Simulation summary

When Ru(PF2)2(PF3)* dissociation into Ru(PF2)2* and PF3* on Ru(0001) is calculated with optB88-vdW//rev-vdW-DF2 (remark: this method puts whole depositions too far uphill; a ligand is bound by another atom than usual), the reaction energy (each species adsorbed separately) is 0.09 eV.
When the reaction SiPh(OMe)3 → C9H13O3Si* + H* (by C-H scission; SiPh(OMe)3 = trimethoxy(phenyl)silane) on clean Mo(110) (1.12 nm² periodic slab model) is calculated with RPBE//r2SCAN+rVV10 (remark: not checked against measurements), the reaction energy (from the separated reactants to the adsorbed products) is -1.42 eV.